Computed values

formula  case  method  remark  Bader charge of the reacting O atom at the transition state [e]  Bader charge of the reacting Si atom at the transition state [e]
amorphous SiO2 with 4.1 OH per nm²  reaction C10H23Si* + H2 → C10H24Si + H* at a full inhibitor layer of (dimethylamino)dimethyl(octyl)silane (bound by SiMe2(nOct)(NMe2) + H* → SiC10H23* + C2H7N; 2.8 per nm²), 1.45 nm² cell  r2SCAN+rVV10  crowded by its periodic images; one patch of a glass that a learned potential made; the reference surface relaxed to a lower form; the slab has a lower form  -1.54  2.92